compound  case  functional  remark  result
slab model of the orthorhombic Pca21 Hf0.5Zr0.5O2 (100) surface (free-standing, 4 cation layers)  polar axis c, Hf and Zr in alternate planes, bare  r2SCAN+rVV10  not checked against measurements; it may have no barrier to the lower form; only metastable  average net cation charge from Bader analysis in cation layer 1, counted from the face with positive bound charge 2.59 e; average net cation charge from Bader analysis in cation layer 2, counted from the face with positive bound charge 2.66 e; average net cation charge from Bader analysis in cation layer 3, counted from the face with positive bound charge 2.66 e; average net cation charge from Bader analysis in cation layer 4, counted from the face with positive bound charge 2.60 e
(001)-cut slab of alpha-PbO2-type SnO2 (Pbcn) with 6 cationic layers and vacuum on both sides  indexed on a 4.7 × 5.7 × 5.2 Å cell, bare  r2SCAN+rVV10  not checked against measurements  average Bader charge on the cations of cation plane 1, counting inwards from the surface (mean of the two sides) 2.47 e; average Bader charge on the cations of cation plane 2, counting inwards from the surface (mean of the two sides) 2.59 e; average Bader charge on the cations of cation plane 3, counting inwards from the surface (mean of the two sides) 2.59 e
slab model of the orthorhombic Pca21 HfO2 (001) surface (free-standing, 6 cation layers)  polar axis c, at -3% biaxial strain, with 1 × (OH⁻ added on the positive face and H⁺ added on the negative face) per 25 Å² cell  r2SCAN+rVV10  not checked against measurements  average net cation charge from Bader analysis in cation layer 1, counted from the face with positive bound charge 2.61 e; average net cation charge from Bader analysis in cation layer 2, counted from the face with positive bound charge 2.65 e; average net cation charge from Bader analysis in cation layer 3, counted from the face with positive bound charge 2.65 e; average net cation charge from Bader analysis in cation layer 4, counted from the face with positive bound charge 2.65 e; average net cation charge from Bader analysis in cation layer 5, counted from the face with positive bound charge 2.65 e; average net cation charge from Bader analysis in cation layer 6, counted from the face with positive bound charge 2.61 e
unsupported (100) nanosheet comprising 6 cationic layers of m-ZrO2 (P21/c)  at -1.5% biaxial strain, bare  r2SCAN+rVV10  not checked against measurements  average Bader charge on the cations of cation plane 1, counting inwards from the surface (mean of the two sides) 2.58 e; average Bader charge on the cations of cation plane 2, counting inwards from the surface (mean of the two sides) 2.66 e; average Bader charge on the cations of cation plane 3, counting inwards from the surface (mean of the two sides) 2.67 e